Calculated properties

crystal  symmetry  system  functional  result
kesterite CZGS  I-4, tetragonal  Ru<sub>Zn</sub>, 1/4 substitution  r2SCAN+D3(BJ)-ATM  substitution energy 2.49 eV
Nb<sub>4</sub>VC<sub>2</sub>N<sub>3</sub>  P3m1, trigonal  Co<sub>V</sub>, 1/4 substitution  PBEsol  substitution energy 2.23 eV
NaCaClBr2  Cmcm  (100) surface, 4.1 Å film  HSE06  theoretical band gap 5.14 eV
Ba2ZnSi2O7  C2/c  -  r2SCAN  lattice parameter a 8.439 Å; unit-cell parameter b 10.74 Å; cell parameter along the c axis 8.448 Å; conventional unit cell angle β 111.1 deg